Relaxed structures from a DFT study of an O vacancy holding one H in amorphous In-Hf-Zn oxide (In:Hf:Zn = 3:1:2)

They can include metastable forms and reference structures, such as a clean host or a free molecule. Learned potentials proposed many of the starting structures, and made any amorphous part.

A periodic cell (HHf10In30O84Zn20, charge +1), relaxed in r2SCAN:
145
Lattice="12.2257 0 0 0 12.2257 0 0 0 12.2257" pbc="T T T"
O 10.535 3.758 0.05
Hf 6.895 0.421 0.086
Zn 11.379 1.952 0.057
In 3.033 6.699 0.533
Zn 9.325 6.749 0.493
O 8.043 5.226 0.641
In 6.334 6.587 0.589
O 4.714 7.993 0.638
O 4.892 4.958 0.699
In 2.789 2.876 0.816
O 10.691 9.296 0.803
In 0.029 4.609 0.869
O 8.631 11.604 0.909
O 2.753 0.714 1.022
O 0.749 2.46 1.114
O 8.029 2.079 1.185
O 2.073 4.952 1.227
O 11.114 6.48 1.294
In 2.122 9.723 1.286
O 11.207 0.449 1.372
In 7.647 9.658 1.408
O 5.78 0.766 1.684
O 2.168 7.782 2.196
Hf 0.905 0.589 2.264
In 8.567 4.117 2.318
O 0.62 10.775 2.283
In 9.403 0.764 2.429
O 3.778 10.205 2.448
O 6.741 7.447 2.457
H 6.211 10.146 2.482
In 4.114 0.008 2.634
Zn 4.946 4.476 2.593
Zn 5.122 8.734 2.597
Zn 10.972 9.853 2.702
O 3.463 3.099 2.829
O 12.123 4.421 2.982
Zn 6.579 1.713 3.224
O 9.719 2.706 3.199
O 6.674 3.73 3.227
O 8.673 9.431 3.157
In 1.999 4.671 3.418
In 11.322 6.332 3.404
O 9.281 5.706 3.583
O 2.354 0.197 3.727
O 3.856 5.646 3.753
O 10.129 11.397 3.777
In 8.228 7.498 3.916
O 0.188 1.491 3.966
O 10.871 8.263 3.986
In 2.53 7.726 4.195
O 7.965 0.713 4.279
O 5.004 1.171 4.293
O 4.62 8.118 4.428
In 11.266 3.145 4.451
O 0.945 6.328 4.497
Hf 8.251 10.711 4.775
Zn 7.176 4.441 4.932
Zn 2.044 10.959 4.926
Zn 11.234 0.109 4.992
In 3.861 2.747 5.038
O 6.312 10.946 5.2
O 1.976 3.677 5.326
O 1.302 9.15 5.287
O 7.018 6.348 5.381
In 4.805 6.243 5.595
Zn 5.202 9.439 5.637
O 8.165 8.831 5.661
Zn 1.418 1.478 5.838
O 5.296 4.106 5.821
O 10.416 1.733 5.912
O 11.395 4.659 5.892
In 11.565 8.309 5.887
O 0.582 11.868 5.954
In 5.008 0.083 6.141
Hf 8.364 1.442 6.233
O 8.345 3.565 6.232
O 3.585 10.467 6.178
O 2.937 6.905 6.294
O 8.965 11.607 6.415
O 3.273 1.252 6.54
In 1.225 5.448 6.495
O 9.778 6.995 6.818
O 6.408 1.549 7.002
Hf 7.547 7.479 7.07
In 2.361 8.832 7.142
Hf 9.877 4.875 7.176
O 5.958 8.728 7.326
O 0.431 7.341 7.405
O 10.869 9.501 7.538
Zn 0.029 10.933 7.529
Zn 11.336 1.842 7.643
O 0.978 2.204 7.65
In 6.345 4.11 7.652
O 5.533 6.156 7.712
O 7.997 5.462 7.994
Zn 2.871 12.21 8.151
O 8.504 1.179 8.29
O 4.856 11.969 8.323
O 11.243 0.064 8.449
O 1.747 10.551 8.362
O 10.436 3.356 8.489
O 1.79 4.796 8.468
Zn 5.664 10.229 8.507
In 9.372 11.303 8.475
O 10.941 5.793 8.688
Hf 10.585 7.832 8.759
O 8.397 7.965 8.948
O 2.827 8.146 9.081
O 7.316 11.19 9.145
Hf 6.421 1.001 9.154
Hf 1.772 2.889 9.333
O 5.727 3.097 9.327
In 4.748 7.223 9.33
In 1.518 6.519 9.648
O 2.129 0.842 9.813
Zn 9.421 1.972 9.776
O 12.217 8.191 9.912
Zn 0.168 0.296 10.05
In 8.12 6.007 10.048
O 5.619 8.961 10.045
O 9.706 10.074 10.206
O 8.869 4.056 10.312
Hf 10.934 4.508 10.274
In 1.671 9.697 10.307
O 0.175 3.065 10.368
In 7.704 9.447 10.476
O 6.167 6.029 10.638
O 3.435 6.063 10.659
O 7.702 1.488 10.773
In 4.803 4.357 10.845
O 9.983 6.654 10.815
O 5.32 0.623 10.939
O 10.606 0.882 10.899
O 3.157 3.109 10.994
O 0.251 5.695 11.17
O 0.32 11.004 11.228
Zn 3.405 0.255 11.315
O 3.154 10.523 11.629
Zn 4.851 9.643 11.742
Zn 8.412 3.237 11.945
O 1.645 8.237 11.949
In 11.788 7.812 11.984
O 6.572 10.593 12
In 10.559 11.145 11.973
O 7.9 8.077 12.186

A periodic cell (HHf10In30O84Zn20, charge +1), relaxed in HSE06:
145
Lattice="12.2257 0 0 0 12.2257 0 0 0 12.2257" pbc="T T T"
O 10.562 3.771 0.047
O 7.9 8.081 0.011
Hf 6.907 0.438 0.082
Zn 11.395 1.969 0.064
In 3.022 6.717 0.533
Zn 9.328 6.714 0.496
In 6.336 6.575 0.575
O 4.717 7.971 0.587
O 4.902 4.938 0.698
O 8.05 5.205 0.678
In 2.785 2.907 0.829
O 10.696 9.33 0.771
In 0.03 4.637 0.877
O 8.647 11.628 0.919
O 2.762 0.75 1.019
O 0.76 2.485 1.132
O 8.03 2.082 1.191
O 2.067 4.984 1.245
O 11.136 6.509 1.281
In 2.158 9.733 1.279
O 11.215 0.469 1.381
In 7.705 9.715 1.383
O 5.791 0.752 1.687
O 2.254 7.817 2.21
O 0.652 10.793 2.228
Hf 0.919 0.606 2.259
In 9.409 0.786 2.427
In 8.527 4.14 2.385
H 6.232 10.051 2.422
O 3.85 10.227 2.357
O 6.581 7.235 2.522
In 4.117 0.018 2.617
Zn 4.936 4.526 2.612
Zn 5.096 8.663 2.578
Zn 11.038 9.875 2.664
O 3.449 3.131 2.837
O 12.108 4.455 2.988
Zn 6.574 1.701 3.229
O 9.724 2.729 3.187
O 8.63 9.355 3.161
O 6.651 3.727 3.264
In 1.979 4.677 3.432
In 11.302 6.371 3.388
O 9.273 5.77 3.555
O 2.362 0.173 3.702
O 10.116 11.38 3.749
O 3.823 5.645 3.807
In 8.087 7.461 3.9
O 10.997 8.324 3.949
O 0.195 1.497 3.97
In 2.526 7.702 4.213
O 7.983 0.715 4.271
O 4.987 1.182 4.291
In 11.267 3.145 4.439
O 0.922 6.338 4.503
O 4.597 8.122 4.458
Hf 8.265 10.688 4.763
Zn 11.222 0.106 4.976
In 3.842 2.75 5.037
Zn 7.105 4.403 4.995
Zn 2.073 10.984 4.961
O 6.328 10.961 5.173
O 1.97 3.689 5.33
O 1.366 9.155 5.316
O 6.969 6.323 5.42
In 4.771 6.252 5.635
O 8.145 8.802 5.638
Zn 5.237 9.449 5.629
In 11.635 8.351 5.844
Zn 1.403 1.473 5.856
O 10.419 1.72 5.9
O 5.252 4.102 5.875
O 11.385 4.621 5.906
O 0.57 11.856 5.943
In 5.025 0.094 6.133
Hf 8.369 1.431 6.231
O 8.36 3.545 6.208
O 3.62 10.479 6.194
O 2.903 6.909 6.319
O 8.965 11.585 6.408
O 3.272 1.24 6.515
In 1.188 5.448 6.499
O 9.734 6.953 6.811
O 6.418 1.526 7.001
Hf 7.565 7.472 7.07
In 2.43 8.855 7.15
Hf 9.85 4.844 7.168
O 5.975 8.723 7.319
O 0.344 7.31 7.383
O 10.887 9.481 7.496
Zn 0.034 10.93 7.535
Zn 11.33 1.842 7.64
O 0.978 2.201 7.661
In 6.269 4.152 7.708
O 5.47 6.158 7.753
O 7.957 5.434 7.994
Zn 2.888 12.209 8.154
O 8.511 1.165 8.287
O 4.864 11.966 8.314
O 11.237 0.056 8.442
O 1.758 10.538 8.36
O 10.418 3.338 8.498
O 1.773 4.807 8.468
Zn 5.682 10.223 8.502
In 9.362 11.318 8.472
O 10.915 5.759 8.678
Hf 10.63 7.789 8.682
O 8.426 7.955 8.948
O 2.823 8.132 9.084
O 7.313 11.19 9.133
Hf 6.427 0.985 9.151
Hf 1.775 2.897 9.336
O 5.695 3.097 9.343
In 4.75 7.227 9.379
In 1.533 6.505 9.667
O 2.143 0.857 9.803
Zn 9.408 1.975 9.785
O 0.001 8.167 9.893
Zn 0.17 0.308 10.033
In 8.139 6.003 10.027
O 5.641 8.957 10.049
O 9.672 10.142 10.22
O 8.878 4.064 10.328
Hf 10.939 4.503 10.276
In 1.668 9.689 10.306
O 0.178 3.057 10.36
In 7.717 9.44 10.474
O 6.192 6.008 10.643
O 3.443 6.066 10.674
O 7.699 1.493 10.764
O 9.985 6.638 10.825
O 5.328 0.623 10.941
O 10.622 0.896 10.906
In 4.801 4.355 10.867
O 3.144 3.133 11.012
O 0.259 5.688 11.164
O 0.314 10.999 11.183
Zn 3.409 0.26 11.317
O 3.158 10.517 11.605
Zn 4.876 9.661 11.755
Zn 8.44 3.281 11.988
In 11.765 7.832 11.955
O 1.622 8.247 11.967
O 6.609 10.608 11.977
In 10.573 11.173 11.953

A periodic cell (HHf10In30O84Zn20, charge +1), relaxed in r2SCAN:
145
Lattice="12.2257 0 0 0 12.2257 0 0 0 12.2257" pbc="T T T"
Hf 7.039 0.758 0.112
Zn 11.436 2.101 0.12
O 10.581 3.895 0.113
In 6.187 6.627 0.469
Zn 9.309 6.607 0.456
In 3.254 6.662 0.497
O 7.924 5.271 0.686
In 2.94 3.104 0.83
O 4.616 4.762 0.755
O 10.546 9.438 0.809
In 0.066 4.729 0.893
O 8.849 11.794 0.859
O 2.92 0.833 1.013
O 8.409 2.146 1.13
O 0.899 2.566 1.13
In 8.34 9.748 1.081
In 2.347 9.822 1.188
O 2.022 5.165 1.35
O 11.089 6.601 1.304
O 11.384 0.553 1.407
O 4.387 10.313 1.839
O 6.123 0.485 1.895
O 0.773 10.789 2.122
Hf 1.062 0.677 2.217
O 2.912 8.043 2.244
In 8.636 4.05 2.257
In 9.542 0.829 2.443
O 6.294 7.204 2.467
In 4.258 0.1 2.607
Zn 4.897 8.54 2.627
Zn 11.28 9.951 2.645
Zn 4.974 4.534 2.666
O 3.405 3.113 2.927
O 12.033 4.467 2.999
O 7.985 9.482 3.035
O 6.721 3.707 3.201
Zn 6.638 1.725 3.324
O 9.698 2.722 3.395
In 11.177 6.375 3.42
In 1.939 4.669 3.455
O 9.139 5.813 3.46
O 2.478 12.17 3.601
O 10.16 11.304 3.674
In 7.881 7.483 3.766
O 3.804 5.623 3.872
O 10.875 8.403 3.863
O 0.351 1.47 3.979
In 2.516 7.67 4.249
O 8.027 0.658 4.262
O 5.008 1.221 4.31
O 0.857 6.394 4.443
In 11.379 3.114 4.482
O 4.604 8.103 4.541
Hf 8.217 10.727 4.676
Zn 7.209 4.421 4.909
Zn 11.222 0.034 4.969
Zn 2.07 10.938 4.981
In 3.816 2.779 5.059
O 6.297 10.916 5.191
O 1.288 9.143 5.278
O 1.891 3.709 5.367
O 6.978 6.329 5.411
O 8.255 8.812 5.528
In 4.768 6.187 5.7
Zn 5.22 9.419 5.692
O 5.356 4.025 5.775
In 11.498 8.386 5.806
Zn 1.379 1.466 5.905
O 10.515 1.688 5.897
O 11.355 4.675 5.888
O 0.581 11.832 5.935
In 5.002 0.073 6.11
Hf 8.44 1.399 6.192
O 3.587 10.429 6.223
O 8.34 3.531 6.265
O 2.85 6.885 6.317
O 9.065 11.554 6.309
O 3.252 1.223 6.511
In 1.134 5.484 6.504
O 9.829 6.984 6.764
O 6.503 1.346 6.937
Hf 7.73 7.51 6.965
Hf 9.863 4.823 7.199
In 2.308 8.784 7.175
O 6.014 8.548 7.297
O 0.327 7.413 7.379
O 10.84 9.519 7.522
Zn 0.055 10.915 7.536
In 6.364 4.029 7.634
Zn 11.325 1.81 7.684
O 0.959 2.228 7.668
O 5.244 5.84 7.76
O 7.967 5.508 7.943
Zn 2.902 12.151 8.139
O 8.622 1.09 8.202
Zn 5.631 10.108 8.347
O 4.861 11.865 8.299
O 1.737 4.837 8.439
O 1.754 10.508 8.369
In 9.425 11.234 8.386
O 11.284 0.03 8.464
O 10.419 3.333 8.51
O 10.953 5.761 8.675
Hf 10.683 7.795 8.715
O 8.469 7.989 8.906
O 7.327 10.971 8.904
Hf 6.525 0.81 9.076
O 2.831 8.093 9.118
O 5.856 2.832 9.2
Hf 1.794 2.959 9.317
In 4.648 6.927 9.367
O 2.144 0.861 9.721
In 1.525 6.476 9.736
Zn 9.444 1.961 9.779
O 0.016 8.219 9.928
Zn 0.254 0.33 10.016
In 8.114 6.048 10
O 5.562 8.812 9.971
O 9.72 10.173 10.241
O 8.861 4.063 10.332
Hf 10.914 4.525 10.326
In 1.713 9.673 10.326
O 0.237 3.185 10.389
In 7.735 9.461 10.396
O 7.902 1.062 10.559
O 6.152 5.819 10.587
H 4.929 9.124 10.639
O 3.356 5.901 10.681
O 9.989 6.644 10.789
O 10.793 1.034 10.893
O 3.211 2.963 10.943
O 5.372 0.334 10.996
In 5.081 3.912 10.952
Zn 3.391 0.524 11.239
O 0.206 5.774 11.204
O 0.38 11.022 11.207
O 3.238 10.574 11.522
Zn 7.967 3.47 11.883
In 10.642 11.336 11.883
In 11.748 7.895 11.988
O 6.888 10.61 12.003
O 6.243 2.674 12.11
O 7.9 7.994 12.111
O 1.617 8.282 12.083
Zn 5.029 10.744 12.188

A periodic cell (HHf10In30O84Zn20, charge +1), relaxed in HSE06:
145
Lattice="12.2257 0 0 0 12.2257 0 0 0 12.2257" pbc="T T T"
Hf 7.049 0.772 0.109
Zn 11.457 2.106 0.106
O 10.598 3.898 0.105
In 3.302 6.622 0.526
Zn 9.313 6.584 0.451
In 6.2 6.717 0.461
O 7.909 5.282 0.733
In 2.922 3.105 0.826
O 4.534 4.621 0.753
O 10.549 9.447 0.788
In 0.063 4.741 0.899
O 8.86 11.803 0.856
O 2.909 0.845 1.013
O 0.903 2.58 1.133
In 8.35 9.76 1.075
O 8.393 2.154 1.17
In 2.347 9.812 1.176
O 11.099 6.616 1.292
O 11.391 0.571 1.412
O 2.001 5.195 1.375
O 4.365 10.326 1.837
O 6.09 0.488 1.87
O 0.786 10.8 2.093
Hf 1.065 0.683 2.224
O 2.901 8.048 2.248
In 8.602 4.066 2.311
In 9.556 0.842 2.435
O 6.334 7.291 2.457
In 4.24 0.108 2.602
Zn 4.874 8.548 2.637
Zn 11.281 9.972 2.631
Zn 4.947 4.483 2.656
O 3.364 3.095 2.953
O 12.033 4.484 3.004
O 8.068 9.487 3.029
O 6.702 3.698 3.231
Zn 6.635 1.698 3.316
O 9.707 2.735 3.388
O 9.156 5.85 3.448
In 11.19 6.394 3.398
In 1.94 4.67 3.465
O 2.473 12.16 3.597
O 10.171 11.329 3.67
In 7.888 7.494 3.775
O 3.815 5.613 3.867
O 10.931 8.411 3.867
O 0.355 1.49 3.989
In 2.506 7.662 4.247
O 8.037 0.661 4.261
O 4.998 1.219 4.306
O 0.856 6.395 4.444
In 11.374 3.125 4.475
O 4.576 8.1 4.549
Hf 8.228 10.733 4.668
Zn 7.156 4.407 4.95
Zn 11.225 0.055 4.975
Zn 2.088 10.944 5.008
In 3.81 2.773 5.065
O 6.299 10.917 5.156
O 1.318 9.135 5.294
O 1.915 3.738 5.38
O 6.958 6.33 5.408
O 8.243 8.802 5.512
In 4.751 6.19 5.698
Zn 5.234 9.416 5.679
O 5.324 4.025 5.82
In 11.534 8.388 5.799
Zn 1.379 1.457 5.909
O 10.512 1.698 5.896
O 11.363 4.652 5.906
O 0.58 11.822 5.935
In 5.013 0.067 6.1
Hf 8.442 1.398 6.195
O 3.606 10.423 6.24
O 8.33 3.526 6.266
O 2.841 6.878 6.312
O 9.061 11.55 6.31
O 3.258 1.206 6.489
In 1.134 5.478 6.511
O 9.812 6.968 6.763
O 6.51 1.312 6.931
Hf 7.727 7.504 6.96
Hf 9.856 4.812 7.196
In 2.328 8.773 7.178
O 6.031 8.564 7.283
O 0.312 7.396 7.362
O 10.849 9.504 7.501
Zn 0.057 10.91 7.541
Zn 11.329 1.82 7.683
O 0.965 2.229 7.665
In 6.33 4.07 7.668
O 5.236 5.88 7.766
O 7.951 5.5 7.943
Zn 2.913 12.137 8.139
O 8.619 1.086 8.201
O 4.87 11.864 8.296
Zn 5.641 10.104 8.35
O 1.757 10.485 8.368
In 9.422 11.243 8.382
O 11.277 0.029 8.451
O 10.408 3.33 8.515
O 1.729 4.848 8.451
O 10.938 5.751 8.668
Hf 10.689 7.779 8.686
O 8.469 7.98 8.907
O 7.331 10.965 8.904
Hf 6.53 0.804 9.064
O 2.825 8.076 9.113
O 5.85 2.829 9.187
Hf 1.795 2.961 9.316
In 4.643 6.916 9.4
O 2.143 0.861 9.712
Zn 9.436 1.957 9.785
In 1.53 6.471 9.759
O 0.009 8.2 9.924
Zn 0.25 0.321 10.003
In 8.115 6.039 9.989
O 5.554 8.8 9.974
O 9.703 10.201 10.232
O 8.866 4.069 10.341
Hf 10.917 4.529 10.325
In 1.709 9.663 10.326
O 0.237 3.18 10.381
In 7.743 9.466 10.391
O 7.899 1.034 10.549
O 6.161 5.791 10.586
H 4.918 9.135 10.621
O 3.347 5.922 10.703
O 9.978 6.624 10.788
O 10.797 1.03 10.895
O 3.213 2.968 10.922
O 5.368 0.329 11.018
In 5.092 3.884 10.969
Zn 3.385 0.52 11.234
O 0.204 5.77 11.204
O 0.361 11.005 11.175
O 3.237 10.556 11.516
Zn 8.007 3.503 11.924
In 10.639 11.34 11.867
In 11.754 7.899 11.979
O 6.897 10.586 12.003
O 6.292 2.674 12.075
O 7.916 8.004 12.103
O 1.607 8.291 12.078
Zn 5.033 10.766 12.2

A periodic cell (HHf10In30O84Zn20, charge +1), relaxed in r2SCAN:
145
Lattice="12.2257 0 0 0 12.2257 0 0 0 12.2257" pbc="T T T"
Hf 6.921 0.668 0.09
Zn 11.418 2.107 0.116
O 10.57 3.899 0.142
In 6.186 6.621 0.495
Zn 9.295 6.571 0.489
In 3.243 6.689 0.52
O 7.895 5.238 0.668
O 4.611 4.799 0.786
O 10.518 9.441 0.817
O 8.788 11.782 0.827
In 2.938 3.14 0.861
In 0.062 4.728 0.907
O 2.91 0.868 1.03
O 8.292 2.122 1.146
O 0.888 2.569 1.134
In 8.299 9.747 1.082
In 2.359 9.842 1.195
O 11.084 6.598 1.318
O 11.348 0.554 1.406
O 2.014 5.19 1.376
H 5.241 10.448 1.428
O 6.097 0.489 1.93
O 4.509 10.278 2.053
O 0.757 10.791 2.098
Hf 1.022 0.688 2.215
In 8.605 4.04 2.24
O 2.9 8.107 2.297
In 9.486 0.828 2.413
O 6.295 7.063 2.538
In 4.226 0.228 2.634
Zn 11.263 9.95 2.639
Zn 4.977 4.598 2.706
Zn 4.881 8.352 2.705
O 3.401 3.129 2.955
O 12.039 4.469 3.016
O 7.915 9.472 3.036
O 6.704 3.733 3.237
Zn 6.644 1.755 3.322
O 9.706 2.721 3.344
In 11.166 6.373 3.429
In 1.929 4.682 3.486
O 9.136 5.805 3.45
O 2.458 12.127 3.567
O 10.129 11.306 3.657
In 7.903 7.479 3.791
O 3.78 5.648 3.918
O 10.85 8.405 3.859
O 0.346 1.478 3.975
O 8.021 0.678 4.261
O 5.001 1.283 4.339
In 2.466 7.692 4.299
In 11.351 3.114 4.478
O 0.827 6.403 4.47
O 4.564 8.093 4.609
Hf 8.201 10.738 4.674
Zn 7.188 4.438 4.948
Zn 11.188 0.037 4.961
Zn 2.041 10.949 4.994
In 3.811 2.829 5.109
O 6.282 10.944 5.176
O 1.238 9.16 5.31
O 1.882 3.724 5.401
O 6.971 6.345 5.442
O 8.28 8.828 5.529
Zn 5.204 9.459 5.684
O 5.331 4.085 5.846
In 4.741 6.233 5.772
In 11.449 8.391 5.814
Zn 1.353 1.485 5.918
O 10.502 1.691 5.892
O 11.351 4.66 5.906
O 0.552 11.851 5.929
In 4.977 0.086 6.104
Hf 8.419 1.419 6.197
O 8.36 3.542 6.249
O 3.554 10.434 6.214
O 9.042 11.567 6.312
O 2.801 6.901 6.354
O 3.227 1.234 6.512
In 1.101 5.492 6.537
O 9.823 6.977 6.748
O 6.487 1.354 6.926
Hf 7.735 7.528 6.975
Hf 9.846 4.82 7.202
In 2.276 8.806 7.204
O 6.039 8.59 7.255
O 0.288 7.426 7.4
O 10.818 9.531 7.535
Zn 0.034 10.932 7.531
Zn 11.29 1.822 7.692
O 0.929 2.227 7.686
In 6.303 4.143 7.71
O 5.224 5.968 7.846
O 7.956 5.514 7.965
O 8.606 1.118 8.212
Zn 2.892 12.175 8.156
Zn 5.665 10.113 8.341
O 4.854 11.868 8.262
O 1.73 10.54 8.383
In 9.405 11.242 8.393
O 11.258 0.038 8.468
O 10.392 3.343 8.528
O 1.709 4.84 8.47
O 10.914 5.764 8.696
Hf 10.69 7.797 8.723
O 8.489 7.977 8.912
O 7.329 11.027 8.93
Hf 6.511 0.846 9.04
O 5.808 2.869 9.206
O 2.796 8.136 9.155
Hf 1.757 2.961 9.34
In 4.707 7.129 9.48
O 2.129 0.872 9.746
Zn 9.409 1.977 9.805
In 1.559 6.476 9.772
Zn 0.224 0.343 10.019
In 8.119 6.042 10.027
O -0.001 8.228 9.958
O 5.604 8.977 10.018
In 1.671 9.69 10.343
O 9.675 10.175 10.261
O 0.195 3.172 10.409
O 8.828 4.045 10.381
Hf 10.885 4.527 10.35
In 7.705 9.435 10.404
O 7.834 1.133 10.589
O 6.158 5.855 10.621
O 3.408 5.953 10.7
O 9.984 6.63 10.832
O 5.321 0.279 10.863
O 10.754 1.033 10.901
O 3.156 3.01 10.968
In 5.022 3.97 10.955
O 0.212 5.768 11.213
Zn 5.015 10.479 11.181
O 0.338 11.038 11.207
Zn 3.354 0.551 11.293
O 3.161 10.639 11.586
Zn 7.835 3.389 11.868
In 10.605 11.334 11.883
In 11.731 7.893 12.007
O 6.085 2.608 12.102
O 1.609 8.289 12.114
O 6.736 10.614 12.088
O 7.889 7.986 12.154

A periodic cell (HHf10In30O84Zn20, charge +1), relaxed in HSE06:
145
Lattice="12.2257 0 0 0 12.2257 0 0 0 12.2257" pbc="T T T"
Hf 6.932 0.669 0.088
Zn 11.439 2.109 0.104
O 10.59 3.9 0.131
Zn 9.292 6.546 0.484
In 3.282 6.656 0.543
In 6.193 6.687 0.484
O 7.877 5.24 0.713
O 4.544 4.68 0.786
O 10.525 9.448 0.797
O 8.804 11.787 0.826
In 2.916 3.145 0.86
In 0.057 4.74 0.914
O 2.902 0.881 1.031
O 0.89 2.583 1.141
In 8.312 9.755 1.073
O 8.273 2.123 1.191
In 2.346 9.827 1.181
O 11.091 6.609 1.305
O 11.358 0.568 1.411
O 1.996 5.213 1.395
H 5.223 10.469 1.45
O 6.063 0.48 1.909
O 4.483 10.29 2.053
O 0.775 10.804 2.082
Hf 1.025 0.698 2.225
In 8.568 4.056 2.298
O 2.877 8.115 2.304
In 9.504 0.839 2.406
O 6.321 7.146 2.517
In 4.207 0.24 2.634
Zn 11.265 9.97 2.624
Zn 4.949 4.546 2.696
Zn 4.854 8.36 2.712
O 3.364 3.117 2.975
O 12.04 4.488 3.023
O 7.982 9.481 3.027
Zn 6.645 1.729 3.306
O 9.721 2.735 3.327
O 6.685 3.726 3.272
O 9.149 5.848 3.431
In 11.177 6.394 3.406
In 1.929 4.689 3.495
O 2.454 12.135 3.574
O 10.14 11.327 3.652
In 7.898 7.49 3.793
O 3.792 5.639 3.912
O 10.908 8.414 3.863
O 0.348 1.5 3.986
O 8.033 0.682 4.259
O 4.997 1.288 4.334
In 2.451 7.693 4.299
In 11.344 3.126 4.474
O 0.825 6.407 4.468
O 4.535 8.096 4.615
Hf 8.212 10.745 4.665
Zn 11.191 0.053 4.967
Zn 7.139 4.422 5
Zn 2.06 10.958 5.018
In 3.807 2.826 5.112
O 6.287 10.95 5.154
O 1.263 9.156 5.33
O 1.909 3.756 5.411
O 6.946 6.347 5.438
O 8.271 8.817 5.508
Zn 5.214 9.461 5.67
In 4.722 6.242 5.766
In 11.481 8.388 5.808
Zn 1.355 1.476 5.921
O 10.507 1.696 5.89
O 5.298 4.09 5.895
O 11.364 4.638 5.926
O 0.553 11.843 5.929
In 4.997 0.092 6.098
Hf 8.428 1.421 6.199
O 8.389 3.535 6.216
O 3.57 10.431 6.231
O 2.79 6.9 6.348
O 9.044 11.564 6.309
O 3.237 1.223 6.491
In 1.103 5.487 6.543
O 9.806 6.959 6.742
O 6.499 1.34 6.924
Hf 7.734 7.523 6.964
Hf 9.838 4.806 7.195
O 6.058 8.606 7.236
In 2.299 8.802 7.206
O 0.271 7.405 7.384
O 10.825 9.517 7.512
Zn 0.036 10.926 7.534
Zn 11.3 1.828 7.691
O 0.942 2.224 7.686
In 6.229 4.196 7.764
O 5.194 6.015 7.853
O 7.929 5.494 7.955
O 8.607 1.112 8.21
Zn 2.905 12.163 8.155
Zn 5.68 10.11 8.339
O 4.866 11.868 8.252
O 1.733 10.521 8.384
In 9.403 11.251 8.388
O 11.254 0.034 8.459
O 10.384 3.338 8.531
O 1.702 4.849 8.482
O 10.89 5.756 8.692
Hf 10.694 7.782 8.694
O 8.489 7.96 8.909
O 7.335 11.024 8.929
Hf 6.517 0.84 9.035
O 5.792 2.868 9.204
O 2.786 8.124 9.151
Hf 1.762 2.963 9.341
In 4.698 7.129 9.517
O 2.135 0.873 9.742
Zn 9.407 1.969 9.808
In 1.563 6.471 9.791
Zn 0.226 0.333 10.008
In 8.122 6.026 10.008
O 12.214 8.21 9.952
O 5.61 8.968 10.016
O 9.658 10.195 10.249
Hf 10.888 4.528 10.349
In 1.664 9.677 10.341
O 0.197 3.165 10.399
O 8.834 4.047 10.391
In 7.711 9.434 10.395
O 7.837 1.11 10.581
O 6.167 5.826 10.619
O 3.398 5.976 10.719
O 9.969 6.608 10.835
O 5.323 0.269 10.869
O 10.762 1.026 10.904
O 3.158 3.021 10.958
In 5.036 3.938 10.984
O 0.209 5.763 11.21
Zn 5.024 10.474 11.188
O 0.324 11.019 11.181
Zn 3.355 0.538 11.295
O 3.159 10.616 11.584
Zn 7.873 3.407 11.909
In 10.603 11.334 11.864
In 11.73 7.891 11.995
O 6.131 2.596 12.08
O 7.898 7.997 12.147
O 1.595 8.292 12.106
O 6.758 10.602 12.08
